{"formula": "tetragonal CuAg₂RbS₂", "sg": "I4/mmm, tetragonal", "case": "on the lattice of RbNa2CuS2", "xc": "HSE06", "lowest zone-center optical phonon frequency (negative if imaginary) [1/cm]": -40.59}
{"formula": "trigonal WNbSiC₃", "sg": "P3m1, trigonal", "xc": "PET-MAD-S 1.6 (machine-learned potential)", "lowest zone-center optical phonon frequency (negative if imaginary) [1/cm]": 85.58}
{"formula": "trigonal Ga₂NiRh₃", "sg": "P3̄m1, trigonal", "case": "+0.75% shear strain between [0001] and [11-20]", "xc": "PET-OMat-S (machine-learned potential)", "lowest zone-center optical phonon frequency (negative if imaginary) [1/cm]": 111.8}
{"formula": "wolframite-type InVO4", "sg": "P2/c", "xc": "r2SCAN", "lowest zone-center optical phonon frequency (negative if imaginary) [1/cm]": 92.89, "mean clamped-ion dielectric constant": 6.139, "long-wavelength refractive index n∞ averaged over polarisation directions": 2.478}
{"formula": "CaScAg2Pb2", "sg": "P-3m1", "xc": "HSE06", "lowest zone-center optical phonon frequency (negative if imaginary) [1/cm]": 42.54}
{"formula": "tetragonal AgPtZr", "sg": "I4mm, tetragonal", "xc": "PBEsol", "lowest zone-center optical phonon frequency (negative if imaginary) [1/cm]": 117.0}
{"formula": "rhombohedral SnLiAs", "sg": "R3̄m, rhombohedral", "case": "-1% biaxial strain in the (10-10) plane", "xc": "SOGGA", "lowest zone-center optical phonon frequency (negative if imaginary) [1/cm]": 67.17}
{"formula": "tetragonal ordered Ga₀.₆In₀.₄Bi", "sg": "I4̄m2, tetragonal", "case": "+2.4% biaxial strain in the (100) plane, other dimensions held", "xc": "r2SCAN", "lowest zone-center optical phonon frequency (negative if imaginary) [1/cm]": 27.36}